orthorhombic ordered Ga0.75Al0.25P0.25As0.75 (Pmm2), +3% (001) biaxial strain, out-of-plane dimension fixed
functional: DFT (r2SCAN)
remark: without LO-TO splitting
ω_max(Γ): 390 cm-1

rhombohedral ordered In0.125Ga0.5Al0.375Sb (R3m)
functional: PET-OMat-S (machine-learned potential)
remark: without LO-TO splitting
ω_max(Γ): 314 cm-1

CaS3 (Aea2)
functional: PET-OMAD-S (machine-learned potential)
remark: without LO-TO splitting
ω_max(Γ): 476 cm-1

tetragonal Mg4RbSb3 (P4/mmm), under 4 GPa pressure
functional: DFT (r2SCAN)
remark: without LO-TO splitting
ω_max(Γ): 300 cm-1